DFT results

Within PET-MAD-S 1.6+D3(BJ) (machine-learned potential), Mg5O7Zn2 (I4/mmm) (remark: without LO-TO splitting) is found to have a top optical phonon of 686 cm⁻¹. MoNb2Ta (Pmmm) was studied in PET-OMAD-S (machine-learned potential), where its bulk modulus equals 177 GPa. Within SCAN, O4SeZn (I4_1/a) (remark: doubtful: it includes the strain energy of another functional's geometry) is found to have an energy of formation of -1.00 eV per atom. Experiment gives O4SeZn (phase not stated) a formation enthalpy of -664.73 kJ/mol, or -1.1482 eV/atom (298.15 K, solution calorimetry). Within PET-MAD-S 1.6 (machine-learned potential), CuGaSn (P4/nmm) is found to have an elastic constant C44 of 21.47 GPa, a Poisson's ratio (Hill average) of 0.346, a longitudinal speed of sound in a polycrystal of 3.817 km/s, a transverse speed of sound in a polycrystal of 1.851 km/s and an elastic Debye temperature of 231.6 K. Within r2SCAN+SOC, BaCuGa2Zn (I-4m2) is found to have a density of states within about 0.2 eV of the Fermi level of 0.589 states/eV per atom. Cl2CuLi4N (Immm) was studied in DFT (PBEsol), where its hole mass (harmonic mean over directions) equals 1.020 m_e, its shear modulus (Hill average) equals 22.88 GPa, its Young's modulus (Hill average) equals 57.79 GPa, its highest zone-centre vibration of the computed cell equals 817.6 cm⁻¹, its Poisson's ratio (Hill average) equals 0.263 and its longitudinal speed of sound in a polycrystal equals 5.458 km/s. Within r2SCAN meta-GGA, CdMgO7Zn5 (Cm) is found to have a density of 5.535 g/cm³, a mean distance to the nearest neighbour of 1.983 Å, a lattice constant a of 23.48 Å, a lattice constant b of 3.262 Å, a lattice constant c of 4.600 Å and a β of the conventional cell of 101.3 °. Within PET-OMAD-S (machine-learned potential), AgPd3 (Cmmm) is found to have a volume of 15.0 Å³ per atom.